DFT results

| formula | case | functional | remark | result |
|---|---|---|---|---|
| anatase-type TiO2 containing 1 oxygen vacancy and 2 Ti-site Al for every 16 formula units | lowest in energy of the arrangements tried, cell shape and volume relaxed | HSE06 on r²SCAN+rVV10 geometries | the same calculation in r2SCAN+rVV10 missed its lab check; these methods wrongly put other TiO2 phases below rutile | E − E_rutile -64.5 meV per formula unit |
| a free-standing (0001) film of 5 cation layers cut from wurtzite (P63mc) AlN | bare, faces named by its polarization as cut | r²SCAN+rVV10 | not checked against measurements; the film left that phase as it relaxed, and what it became depends on the search | mean cation–N bond length for 3-coordinate N on the positively polarized surface 1.79 Å; average Bader charge on N atoms bonded to 3 cations at the positively polarized surface -2.40 e |
| Al(N(CH3)2)2(iPr-amd) adsorbed on Al/Ni-terminated NiAl(110) | iPr-amd: N,N'-diisopropylacetamidinate | optB88-vdW//rev-vdW-DF2 | the same calculation in rev-vdW-DF2 missed its lab check | E_ads (negative if bound) -2.16 eV; formation energy (reference phases: Al(s), CH4(g), NH3(g), H2(g)) 6.17 eV |
| amorphous phase of In-Ga-Zn-O with 5:1:3 cation stoichiometry | In atom (neighbours O at 2.05, 2.12 and 2.16 Å; H at 1.71 and 2.39 Å; nearest metal Zn at 2.99 Å; 1.71 Å from the defect) at an O vacancy holding two H (charge 0; as two H on metals; the missing O was bonded to 3 In and 1 Ga; nearest metals Ga at 1.9 Å, In at 2.3 Å, In at 2.3 Å, In at 2.4 Å and In at 3.5 Å) | DFT-r2SCAN | not checked against measurements; a learned potential made the glass; with the core hole its sign may differ | In 1s XPS binding energy shift (initial-state approximation) referenced to the mean of all In sites in the defect-free film 0.52 eV; initial-state chemical shift of the In 1s XPS binding energy from the same atom's defect-free value 0.59 eV |
| zinc-blende AsIn | Ge_As center, charge -1, defect conc. 1E20 cm-3, w/o free-carrier scattering | r²SCAN + T-matrix and Boltzmann transport | this method missed its lab check on dopants that give free carriers; the defect's scattering is probably a little low; the change in the bonds probably reaches beyond the atoms calculated; the host's gap nearly or wholly closes in this functional | lattice thermal conductivity at 300 K with defect scattering from force-constant changes only 21.5 W/m·K |
| bare W(110) slab | reaction [C2H3O2]* + Hf(MeCp)2Me(OMe) → Me* + [C2H3O2]Hf(MeCp)2(OMe)* (Hf(MeCp)2Me(OMe) = methoxo(methyl)bis(methylcyclopentadienyl)hafnium) at a full inhibitor layer of acetic acid (bound by AcOH → C2H3O2* + ½ H2; 7.4 per nm²), less one molecule per cell,, 1.48 nm² supercell, gas pressure 10 Pa | transition-state theory on rev-vdW-DF2//r²SCAN+rVV10 | not checked against measurements; from a constrained structure, not a true saddle; the final products' energy is unknown; with estimated vibrations | base-10 logarithm of the per-site net rate in s⁻¹ at 150 °C, assuming no competing reactions -57.5; base-10 logarithm of the per-site net rate in s⁻¹ at 250 °C, assuming no competing reactions -47.5; base-10 logarithm of the per-site net rate in s⁻¹ at 350 °C, assuming no competing reactions -40.7 |
| amorphous phase of In-Ga-Zn-O with 1:3:6 cation stoichiometry | Zn atom (bonded to 4 O; 3.60 Å from the defect) at an O vacancy (charge 0; the missing O was bonded to 2 Ga and 2 Zn; nearest metals Ga at 1.4 Å, Ga at 1.6 Å, Zn at 2.1 Å, Zn at 2.5 Å and Zn at 3.3 Å) | DFT-r2SCAN | not checked against measurements; a learned potential made the glass; with the core hole its sign may differ | Zn 1s XPS binding energy shift (initial-state approximation) referenced to the mean of all Zn sites in the defect-free film -0.38 eV; initial-state chemical shift of the Zn 1s XPS binding energy from the same atom's defect-free value -0.11 eV |
| a-SiC:H with 42 at.% H (modeled as Si40C44H60) | reaction Si-CH3 + NH3 → Si-NH2 + CH4 of one molecule with one Si-CH3 bond, single typical site, bond length 1.88 Å, first shell of target Si: 4 C, of leaving C: 3 H and 1 Si, angles to the bond at C: 106°, 108°, 120° | transition-state theory on r²SCAN+rVV10 | not checked against measurements; the glass is a bond-switching model; may be several orders of magnitude too high; no tunnelling or back reaction | base-10 logarithm of the unimolecular rate constant in s⁻¹ for reaction of the pre-reactive complex at 25 °C -28.8; common logarithm of the rate per bond in s⁻¹ at sorption equilibrium with 1 bar of gas at 25 °C -37.2 |
| Hf0.5Zr0.5O2 with the monoclinic P21/c structure, Mg acceptors on 6.25% of the cation sublattice, O-site vacancies (3.12%) providing charge compensation | fully relaxed, single Hf15Zr15Mg2O62 SQS | DFT-PBEsol | not checked against measurements | calculated VBM–CBM gap (counting any defect levels) 3.6 eV |
| bare Cu(111) slab | reaction [C6H6N]* + SiH2I2 → I* + [C6H6N]SiH2I at a full inhibitor layer of aniline (bound by aniline → C6H6N* + ½ H2; 5.4 per nm²), less one molecule per cell,, supercell area of 1.48 nm² | optB88-vdW//r²SCAN+rVV10 | not checked against measurements; the top may be a constrained point on the way into the layer | transition-state energy referenced to the reactants at infinite separation 0.67 eV |
| host O atom near the interface of a-HfO2 on a-In3GaZn2O8 | 3.9 Å into the amorphous In3GaZn2O8 from interface 2, total charge +1, reaction: O-H → H on another O, sought towards the channel's middle | DFT-r2SCAN | one path at one site in one model; the products have a lower arrangement; not checked against measurements | reverse energy barrier 1.07 eV; ΔE_rxn -0.89 eV |
| an O vacancy with added 2 H near the interface of amorphous Al2O3 on amorphous SiO2 | 1.2 Å into the amorphous Al2O3 from interface 1 | DFT-HSE06 | one site in one model; a metastable level; the defect moves or rebonds away from this site; a nearby site is lower; a lower state of another sort isn't counted; this method missed its lab check | ε(+1/0) − E_VBM, a-Al2O3 1.61 eV |
| dissociative ionization of gaseous Cu(OH) to Cu + OH⁺ + 2 e⁻ by electron impact | - | ωB97M-V//ωB97X-D3(BJ) | not checked against measurements | thermochemical threshold E_th(0 K) 16.12 eV |
| the aqueous cleavage of the In-O bond of [In(OH)3-OSi(OH)3]⁻ (a cluster model of a silicate of In) by H3PO4 | 3 further explicit waters, etchant at 1 mol/L, a path on which the metal first binds the new group | r²SCAN-D4/SMD//B3LYP-D4 | this method missed its lab check; the change with temperature is unreliable; the metal has fewer neighbors than in many solids, so may react far more easily than its film; the metal may hold too few waters; ωB97M-V's barriers on metals are below measured ones; forms with a further bridge, which can be much lower, were left out | log10 of the pseudo-first-order Eyring rate constant per bond in s⁻¹ at 80 °C and 1 mol/L etchant 7.2; log10 of the pseudo-first-order Eyring rate constant per bond in s⁻¹ at 160 °C and 1 mol/L etchant 8.2 |
| an isolated pair of neutral Tl and Bi atoms | lowest electronic state found, spin-unrestricted | scalar-relativistic r²SCAN | - | mean-square total spin ⟨S²⟩ at a distance of 0.45 Å 1.00; mean-square total spin ⟨S²⟩ at a distance of 0.5 Å 2.01; mean-square total spin ⟨S²⟩ at a distance of 0.6 Å 2.00; mean-square total spin ⟨S²⟩ at a distance of 0.7 Å 2.00; mean-square total spin ⟨S²⟩ at a distance of 0.8 Å 2.00; mean-square total spin ⟨S²⟩ at a distance of 0.9 Å 2.00 |
| CH2CH* -> CH2C* + H* on γ-TiAl(110) with Al termination | - | harmonic transition-state theory on optB88-vdW//rev-vdW-DF2 | the same calculation in rev-vdW-DF2 missed its lab check on barriers | log10 of the forward rate constant in s⁻¹ at 200 °C 10.8; log10 of the forward rate constant in s⁻¹ at 300 °C 11.2; log10 of the forward rate constant in s⁻¹ at 400 °C 11.5; lg(k_rev/s⁻¹) at 300 °C, site-normalised, unit coverages 5.8 |
| CH3CH2CH2(a) → CH3CH2CH(a) + H(a) on the Al-terminated (100) face of RuAl | - | rev-vdW-DF2 | not checked against measurements | reaction energy at infinite separation of the adsorbed species 0.79 eV |
| amorphous InGaZnO4 of low density (5.24 g/cm³) | O atom (bonded to 1 In, 1 Ga and 1 Zn at 1.84 to 2.18 Å), defect-free, quenched sample 2 | DFT-r2SCAN | such values missed their lab check; a learned potential made the glass | nuclear quadrupole coupling constant C_Q of ¹⁷O -4.36 MHz; EFG tensor asymmetry 0.67 |
| bare Ru(0001) slab | MoO2Cl2 adsorbed on a full inhibitor layer of trimethoxy(propyl)silane (bound by Si(nPr)(OMe)3 → SiC6H15O3* + ½ H2; 1.9 per nm²), less one molecule per cell,, supercell area of 1.57 nm² | transition-state theory on rev-vdW-DF2//r²SCAN+rVV10 | not checked against measurements; with estimated vibrations | Arrhenius activation energy E_a,des for desorption of the intact molecule, T = 400 °C 2.76 eV; log10 of the molecular desorption rate constant in s⁻¹ at 250 °C -9.2; log10 of the molecular desorption rate constant in s⁻¹ at 400 °C -3.3; log10 of the molecular desorption rate constant in s⁻¹ at 550 °C 0.5 |
| gaseous NtBu | name: tert-butylnitrene | ωB97M-V//ωB97X-D3(BJ) | not checked against measurements | VIE 10.02 eV; AIE (cation rearranges) 6.00 eV; E(neutral) − E(anion) with both at the neutral equilibrium geometry 0.09 eV; vertical photodetachment energy of the anion 0.33 eV |
| α-cristobalite SiO2(101) with 4.9 single silanols per nm² | band of the antisymmetric Si-O stretch of O bonded to two Si (one mode per cell) at the reacting site after the step O-H* + SiMe3Cl → O-SiMe2Cl* + CH4, 1.6 nm² cell | rev-vdW-DF2 | such values missed their lab check in r2SCAN+rVV10; the product may have lower forms | harmonic vibrational wavenumber ν̃ 1075 cm-1 |
| In-doped SiGe (F-43m, 7.3×10²⁰ cm⁻³, 3.12% of Ge sites substituted) | ordered-alloy model without spin-orbit coupling, periodic arrangement of neutral dopant atoms, undoped bulk r2SCAN cell dimensions | HSE06 on r²SCAN geometries | not checked against measurements | distance of E_F below the VB edge 0.276 eV; E_C − E_F 1.240 eV |
| gas-phase TS for protolytic formation of Ti(HCOO)F3 from TiF4 and HCOOH with release of HF | singlet pathway | ωB97X-D3(BJ) | - | imaginary frequency ν‡ (absolute value) 142 cm-1; overall charge on the first reactant's atoms by Hirshfeld (stockholder) partitioning -0.03 e |
| amorphous In-Zn mixed oxide with a molar In-to-Zn ratio of 1:3 | O atom (bonded to 1 In and 3 Zn at 1.95 to 2.21 Å), quenched, defect-free, sample ID 2 | DFT-r2SCAN | such values missed their lab check; a learned potential made the glass | nuclear quadrupole coupling constant C_Q of ¹⁷O -2.16 MHz; EFG tensor asymmetry 0.70 |